DFT results

[DFT-PBEsol] Sc2In3GaN6 (C2/m, #12), neutral point defect Ga_In (site 1 of 2), 36-atom simulation cell, with respect to the elemental phases: defect formation energy = -0.5 eV
[DFT-r2SCAN] ZrTi3Nb3 (001) (P21/m, #11), slab thickness = 14.6 Å: work function = 3.2 eV